Simulation summary

Task: estimate the optB88-vdW//rev-vdW-DF2 result for the dissociation of adsorbed CH₃Br into adsorbed CH₃ and Br on Si/Ti-terminated C54 TiSi₂(131) (a < b < c setting) (remark: not checked against measurements).
Answer: surface reaction energy ΔE, each adsorbate in its own cell -1.77 eV

Q: What does rev-vdW-DF2 give for NH₃* + O* → NH₂* + OH* on Ir(111) predosed to 9.7 O per nm² (surface cell area 1.03 nm²) (remark: not checked against measurements; the layer rearranges into a higher form than its reference, and a lower one may exist; the search may have missed a lower arrangement of the layer)?
A: The surface reaction energy ΔE, each adsorbate in its own cell is 0.62 eV.

Q: What does r2SCAN+rVV10//rev-vdW-DF2 give for the reaction cyclo[CH2CH2CHCHCH]* → CpH* + H* on Si-terminated ZrSi2(021) (axes c < a < b) (remark: not checked against measurements)?
A: The surface reaction energy ΔE, each adsorbate in its own cell is -0.26 eV.

Q: What does RPBE//rev-vdW-DF2 give for the reaction CH3OH* → CH3O* + H* on Mo(321) precovered with 1.8 acac per nm² (1.67 nm² cell, acac: acetylacetonate) (remark: not checked against measurements; the layer has a lower arrangement that the search missed)?
A: The surface reaction energy ΔE, each adsorbate in its own cell is -1.32 eV.

Task: estimate the RPBE//rev-vdW-DF2 result for HI* dissociation into H* and I* on PF₃-covered Rh(111) (PF₃ coverage 3.0 nm⁻²) (surface cell area 1.01 nm²) (remark: not checked against measurements).
Answer: surface reaction energy ΔE, each adsorbate in its own cell -1.76 eV

Q: What does rev-vdW-DF2 give for the reaction CH2OH* → HCHO* + H* on Al/Cu-terminated η2-CuAl(001) (axes b < c < a) (remark: not checked against measurements)?
A: The surface reaction energy ΔE, each adsorbate in its own cell is -0.39 eV.

Q: What does RPBE//r2SCAN+rVV10 give for the ligand transfer F* + AlCl(CH3)2 → CH3* + AlFCl(CH3), which hands CH3 to a top Al atom (originally bonded to 2 O and 2 F; already with 2 CH3 in place of as many F) on fluorinated α-Al₂O₃(0001) with 10.2×10¹⁴ F/cm² (1.37 nm² surface cell) (remark: not checked against measurements; other bonds change too; the product has a lower form; the starting surface has a lower form)?
A: The reaction energy at infinite separation of both reactants and products is 3.49 eV and the reaction energy of the product desorption step is 1.08 eV.

Task: estimate the RPBE//rev-vdW-DF2 result for the reaction HfHF* → HfF* + H* on Hf/N-terminated HfN(100) (remark: this method puts whole depositions too far uphill).
Answer: surface reaction energy ΔE, each adsorbate in its own cell 0.57 eV

Task: estimate the r2SCAN+rVV10//rev-vdW-DF2 result for N₂O* → NO* + N* on Ru(0001) with 1.3 hfac ligands per nm² preadsorbed (1.59 nm² cell, hfac: hexafluoroacetylacetonate) (remark: not checked against measurements).
Answer: surface reaction energy ΔE, each adsorbate in its own cell -2.38 eV

Q: What does r2SCAN+rVV10//rev-vdW-DF2 give for the decomposition of adsorbed CHOH to adsorbed COH and adsorbed H on silicon-terminated HfSi(210) (indexed with b < c < a) (remark: not checked against measurements)?
A: The surface reaction energy ΔE, each adsorbate in its own cell is 0.51 eV.

Task: estimate the r2SCAN+rVV10//rev-vdW-DF2 result for the reaction H2* → 2 H* on Al-terminated Al3Ta(110) precovered with 21.5 H per nm² (1.4 nm² cell) (remark: not checked against measurements; the layer rearranges into a higher form than its reference, and a lower one may exist; the layer is metastable; the products may have a lower form, or attract).
Answer: surface reaction energy ΔE, each adsorbate in its own cell 0.61 eV

Task: estimate the r2SCAN+rVV10 result for the reaction Y-O + HCl → Y-Cl + H-O of one molecule with one Y-O bond in amorphous phase of Y₂O₃ (reaction at one typical 2.22 Å bond, where the attacked Y has 6 O ligands and the departing O binds 4 Y at 104°, 106° and 135° to that bond) (remark: this method missed its lab check on reaction energies; a learned potential made the glass; other bonds change too; the search is unsure in glasses with a metal; the molecule falls apart with no barrier; the attacked bond doesn't fully break; counted from a lower form of the glass).
Answer: reaction energy ΔE referenced to the isolated molecule and the bare glass, negative if favorable -0.54 eV

Q: What does rev-vdW-DF2 give for the dissociation of adsorbed SiH₃Cl into adsorbed SiH₃ and Cl on the Ni-covered, Si-terminated NiSi₂(111) surface (15.6 Ni nm⁻²) (surface cell area 1.15 nm²) (remark: not checked against measurements)?
A: The surface reaction energy ΔE, each adsorbate in its own cell is -0.17 eV.

Q: What does optB88-vdW//rev-vdW-DF2 give for CHNH* → HCN* + H* on D0₂₃-ZrAl₃(110), Al-terminated (remark: not checked against measurements)?
A: The surface reaction energy ΔE, each adsorbate in its own cell is 0.10 eV.

Task: estimate the r2SCAN+rVV10//rev-vdW-DF2 result for the reaction Al(CH3)3* → Al(CH3)2* + CH3* on Al-terminated γ-TiAl(110) precovered with 3.7 CH3CH(CH3)O per nm² (surface cell area 1.37 nm²) (remark: this method puts whole depositions too far uphill; an adsorbed state may be short-lived; it may split as it lands; the layer rearranges into a higher form than its reference, and a lower one may exist; the search may have missed a lower arrangement of the layer; the slab's lower magnetic state isn't used).
Answer: surface reaction energy ΔE, each adsorbate in its own cell -1.10 eV

Task: estimate the r2SCAN+rVV10//rev-vdW-DF2 result for the reaction Si2H6* → 2 SiH3* on Co/Si-terminated CoSi(100) precovered with 1.9 (EtCp) per nm² (surface cell area 1.56 nm²) (remark: not checked against measurements; it may split as it lands; the slab's lower magnetic state isn't used).
Answer: surface reaction energy ΔE, each adsorbate in its own cell -0.52 eV

Q: What does optB88-vdW//rev-vdW-DF2 give for the reaction CH3NH* → CH3N* + H* on Al/Ru-terminated RuAl(110) (remark: not checked against measurements)?
A: The surface reaction energy ΔE, each adsorbate in its own cell is -0.75 eV.

Q: What does optB88-vdW//rev-vdW-DF2 give for the reaction Al(dmap)Cl2* → AlCl2* + dmap* on Al/Cu-terminated θ-CuAl2(101) (dmap: 1-dimethylamino-2-propoxide) (remark: this method puts whole depositions too far uphill)?
A: The surface reaction energy ΔE, each adsorbate in its own cell is 0.59 eV.

Task: estimate the r2SCAN on r2SCAN+rVV10 geometries result for the reaction Hf-O + HBr → Hf-Br + H-O of one molecule with one Hf-O bond in amorphous phase of Hf₂Si₂O₅N₂ (attack at Hf bearing 5 O and 2 N, one 2.09 Å bond chosen as representative, leaving O attached to 3 Hf with its other bonds 99° and 132° from it) (remark: the same calculation in r2SCAN+rVV10 missed its lab check on reaction energies; a learned potential made the glass; other bonds change too; the search is unsure in glasses with a metal; the molecule splits at another bond first; the attacked bond doesn't fully break).
Answer: reaction energy ΔE referenced to the isolated molecule and the bare glass, negative if favorable 2.20 eV

Q: What does optB88-vdW//rev-vdW-DF2 give for the elementary step HI* → H* + I* on the (111) surface of NiSi terminated by both Ni and Si, pre-covered with 6.0 I per nm² (surface cell area 1.16 nm²) (remark: not checked against measurements; an adsorbed state may be short-lived; the surface itself rearranges; the layer rearranges into a higher form than its reference, and a lower one may exist)?
A: The surface reaction energy ΔE, each adsorbate in its own cell is -0.30 eV.

Q: What does r2SCAN+rVV10 give for the reaction Nb-O + H2 → Nb-H + H-O of one molecule with one Nb-O bond in amorphous phase of Nb₂O₅ (single typical site: bond length 2 Å, Nb under attack with 6 O neighbors, departing O with 2 Nb neighbors and a bond angle of 163°) (remark: this method missed its lab check on reaction energies; a learned potential made the glass; other bonds change too; the search is unsure in glasses with a metal; reducing the cations instead may be far more favourable; the attacked bond doesn't fully break)?
A: The reaction energy ΔE referenced to the isolated molecule and the bare glass, negative if favorable is 1.15 eV.

Task: estimate the RPBE//r2SCAN+rVV10 result for the etch step (*N)2(*NH)Si(CF3) + HF(g) + H2O(g) → (*N)2SiF(CF3) + *NH2 + H2O(g) (HF breaking the Si-N back bond (to *NH), with H2O as the proton's relay) on (0001) surface of β-Si₃N₄ terminated by NH₂ (6.0 nm⁻²) and NH (6.0 nm⁻²) (1.50 nm² surface cell) (remark: not checked against measurements; the path runs on past a lower adduct).
Answer: energy of reaction for infinitely separated reactants and products 1.68 eV, reaction energy ΔE_r (free reactants to adsorbed products, desorption excluded) 1.64 eV and energy required to desorb the volatile reaction product 0.04 eV

Q: What does rev-vdW-DF2 give for the reaction Pt(acac)* + O* → Pt* + CH3C(O)2CHC(CH3)O* on Pt(111) (acac: acetylacetonate) (remark: this method puts whole depositions too far uphill)?
A: The surface reaction energy ΔE, each adsorbate in its own cell is 0.81 eV.

Q: What does r2SCAN+rVV10//rev-vdW-DF2 give for the reaction SiHCl3* → SiHCl2* + Cl* on Si-terminated Mo3Si(110) precovered with 5.9 I per nm² (1.35 nm² cell) (remark: not checked against measurements; an adsorbed state may be short-lived)?
A: The surface reaction energy ΔE, each adsorbate in its own cell is 1.86 eV.

Task: estimate the r2SCAN+rVV10 result for the reaction I* + H* → HI(g) (recombinative desorption) at two neighbouring top atoms (Ge-I and Ge-H) on otherwise H-covered Ge(111) (1.25 nm² cell) (remark: not checked against measurements).
Answer: ΔE_rxn (separated products) 2.73 eV

Task: estimate the r2SCAN+rVV10//rev-vdW-DF2 result for surface reaction Si₃H₈* → SiH₃SiH₂* + SiH₃* over Si-terminated tetragonal MoSi₂(112) pre-covered by 4.0 adsorbed N(CH₃)₂ per square nanometre (surface cell area 1.24 nm²) (remark: not checked against measurements; an adsorbed state may be short-lived).
Answer: surface reaction energy ΔE, each adsorbate in its own cell -0.40 eV

Q: What does PBE0-D3(BJ) on r2SCAN+rVV10 geometries give for the reaction Si-N + CH3OH → Si-OCH3 + H-N of one molecule with one Si-N bond in SiOCN glass (H atomic fraction 11%, model stoichiometry Si₄₀O₄₀N₁₈C₁₀H₁₄) (one site chosen for a low-lying product: 1.75 Å bond, attacked Si with 2 O and 2 N neighbors, leaving N with 3 Si neighbors, angles to the bond 125° and 126°) (remark: the same calculation in r2SCAN+rVV10 missed its lab check on reaction energies; the glass is a bond-switching model)?
A: The reaction energy ΔE referenced to the isolated molecule and the bare glass, negative if favorable is -1.39 eV.

Task: estimate the rev-vdW-DF2 result for the reaction Mo(NH3)Cl5* → Mo(NH2)Cl5* + H* on Mo/N-terminated β-Mo2N(001) (remark: this method puts whole depositions too far uphill).
Answer: surface reaction energy ΔE, each adsorbate in its own cell 0.12 eV

Q: What does r2SCAN+rVV10 give for the reaction Al-O + HF → Al-F + H-O of one molecule with one Al-O bond in amorphous phase of LaAlO₃ (for cleavage of an individual 1.78 Å Al–O bond chosen for a low-lying transition state, target Al bearing 4 O, departing O shared by 3 Al and 1 La at 91°, 92° and 175° to that bond) (remark: this method missed its lab check on reaction energies; a learned potential made the glass; other bonds change too; the search is unsure in glasses with a metal; the molecule falls apart with no barrier; the attacked bond doesn't fully break)?
A: The reaction energy ΔE referenced to the isolated molecule and the bare glass, negative if favorable is -1.67 eV.

Q: What does optB88-vdW//rev-vdW-DF2 give for the reaction Al(CH3CH(CH2)CH3)2(EtCp)* → Al(CH3CH(CH2)CH3)2* + (EtCp)* on Al-terminated NiAl(100) (remark: this method puts whole depositions too far uphill; a bond is so stretched that an adsorbate may be little more than its pieces; an adsorbate's ring lies on the surface, and has nearly left its metal)?
A: The surface reaction energy ΔE, each adsorbate in its own cell is -0.80 eV.

Task: estimate the PBE0-D3(BJ) on r2SCAN+rVV10 geometries result for the reaction Ca-O + NH3 → Ca-NH2 + H-O of one molecule with one Ca-O bond in amorphous phase of CaMgSi₂O₆ (at a representative 2.41 Å Ca–O bond, with the attacked Ca coordinated by 7 O, and the leaving O by 1 Si and 3 Ca at 98°, 101° and 161° to that bond) (remark: the same calculation in r2SCAN+rVV10 missed its lab check on reaction energies; a learned potential made the glass; other bonds change too; the search is unsure in glasses with a metal; the attacked bond doesn't fully break; includes a lasting rearrangement of the glass).
Answer: reaction energy ΔE referenced to the isolated molecule and the bare glass, negative if favorable 1.40 eV

Q: What does RPBE//r2SCAN+rVV10 give for the reaction WF5* → WF4* + F* (further dissociation; following WF6 → WF5* + F*; the grafted W is bonded to four Al of the surface) on bare Al(111) (1.10 nm² cell) (remark: not checked against measurements; the initial surface has a lower form; the starting surface has a lower form)?
A: The E_rxn is -0.40 eV.